Computed values

Q: What does optB88-vdW//rev-vdW-DF2 give for Cl loss from adsorbed NiCl₂ to give NiCl* and Cl* on the Ni/Si termination of NiSi(111) after preadsorption of 5.2 I atoms nm⁻² (A = 1.16 nm²) (remark: the same calculation in rev-vdW-DF2 missed its lab check on clean surfaces' barriers; the barrier may be too high, as the path starts above the reactants' lowest state; the saddle has no imaginary mode on a rigid slab; the layer rearranges into a higher form than its reference, and a lower one may exist; any barrier to entering the layer is left out; the saddle is mainly another motion than the bond's breaking)?
A: The energy of the transition state relative to the gas-phase reactant is -2.30 eV.

Task: estimate the r2SCAN+rVV10//rev-vdW-DF2 result for the reaction Ti(N(CH3)2)3(Cp)* → Ti(N(CH3)2)3* + (Cp)* on Si-terminated C54-TiSi2(111) precovered with 8.8 Cl per nm² (A = 1.82 nm²) (remark: the same calculation in rev-vdW-DF2 missed its lab check on clean surfaces' barriers; the surface itself rearranges; counts from the reactant's rearranged layer; may include a further rebuilding of the surface; a lower path may have been missed).
Answer: energy of the transition state relative to the gas-phase reactant 0.95 eV